Simulation summary

## pyrite-type SiN2, substitutional Cd impurity at the Si site (CdSi), 1 out of 16
PET-OMat-S (machine-learned potential) results
substitution energy: 7.31 eV

## SrPtZn (Pnma), substitutional Pd impurity at the Pt site (PdPt), 1 out of 8
r²SCAN+SOC results
remark: doubtful: it includes the strain energy of another functional's geometry
substitution energy: 0.48 eV

## AuAg15In4 (P4/mmm), substitutional Ga impurity at the In site (GaIn) (site 2 of 2), 1 out of 8
r²SCAN results
substitution energy: 0.32 eV

## Sc3Co2Si3 (Cmcm), substitutional Sb impurity at the Si site (SbSi) (next to 3 Co, 5 Sc and 1 Si), 1 out of 18
GGA-PBEsol results
substitution energy: 0.98 eV

## KNa2BiBr6 (R3), substitutional Zn impurity at the Na site (ZnNa) (site 2 of 2), 1 out of 6
GGA-PBEsol results
substitution energy: 3.22 eV

## ZrIr5P (P4/mmm), Hf substituting for Zr, 1 in 4
PBEsol+SOC results
substitution energy: -0.17 eV

## CuF3 (copper(III) fluoride) (Im-3), substitutional Cd impurity at the Cu site (CdCu), 1 out of 8
BEEF-vdW results
substitution energy: -1.20 eV

## Ti5RuFe4 (P4/mmm), Hf substituting for Ti (site 1 of 3), 1 in 20
PET-OMAD-S (machine-learned potential) results
substitution energy: 0.43 eV

## K2N2F (P-1), substitutional Si impurity at the N site (SiN), 1 out of 14
r²SCAN results
substitution energy: 1.34 eV

## Ti4C3O (Cmmm), substitutional Ge impurity at the C site (GeC) (site 2 of 2), 1 out of 12
r²SCAN+SOC results
remark: doubtful: it includes the strain energy of another functional's geometry
substitution energy: 4.05 eV

## TaS2 (tantalum(IV) sulfide) (R-3m), substitutional Te impurity at the S site (TeS) (site 2 of 2), 1 out of 16
LDA results
substitution energy: 1.47 eV

## MoAl4 (P1), substitutional Si impurity at the Al site (SiAl) (site 2 of 7), 1 out of 24
GGA-PBEsol results
remark: doubtful: it relaxed to a cell whose proportions differ from the given one's by over 8%
substitution energy: -0.15 eV

## Ti2GaC MAX phase, substitutional Pt impurity at the Ti site (PtTi), 1 out of 16
r²SCAN results
substitution energy: 2.33 eV

## K2NiF4-type Ca2SiO4 (I4/mmm), Se substituting for O (next to 2 Si), 1 in 20
HSE results
substitution energy: 7.66 eV

## ZrSn3S4Se4 (C2/m), substitutional As impurity at the S site (AsS) (next to 3 Sn), 1 out of 8
LDA results
remark: doubtful: it includes the strain energy of another functional's geometry
substitution energy: 1.50 eV

## cubic spinel zinc gallate, substitutional Na impurity at the Zn site (NaZn), 1 out of 8
GGA-PBEsol results
substitution energy: 2.11 eV

## hexagonal Ni3In, substitutional Mg impurity at the Ni site (MgNi), 1 out of 18
MACE-MPA-0 (machine-learned potential) results
substitution energy: -0.08 eV

## hexagonal ditantalum nitride (P-31m), substitutional Co impurity at the Ta site (CoTa), 1 out of 18
r²SCAN+rVV10 results
remark: doubtful: it includes the strain energy of another functional's geometry
substitution energy: 2.43 eV

## Ga8Te2Se5S (P1), substitutional As impurity at the Te site (AsTe) (site 2 of 2), 1 out of 4
r²SCAN+D3(BJ) results
remark: doubtful
substitution energy: 0.75 eV

## Sc6As2Te3Se (P-1), substitutional Cl impurity at the Te site (ClTe) (site 1 of 2), 1 out of 9
GGA-PBEsol results
substitution energy: -0.10 eV

## MgLa2Zn4In3 (C222), substitutional Cd impurity at the In site (CdIn) (4-fold site), 1 out of 9
r²SCAN+SOC results
substitution energy: 0.56 eV

## Ti2C (I41/amd), Pb substituting for Ti, 1 in 16
HSE results
substitution energy: 3.89 eV

## Hf2STe3 (Pm), substitutional Sb impurity at the Te site (SbTe) (site 2 of 3), 1 out of 12
LDA results
remark: doubtful: it includes the strain energy of another functional's geometry
substitution energy: 1.29 eV

## In4Al3As6Sb (Cm), substitutional Pb impurity at the In site (PbIn) (site 1 of 4), 1 out of 12
GGA-PBEsol results
substitution energy: 1.25 eV